The (001) face of BaRuY3 (Pmma) (19.9 Å film) was studied in BEEF-vdW (remark: doubtful: it includes the strain energy of another functional's geometry), where its surface energy per unit area equals 0.6 J m⁻².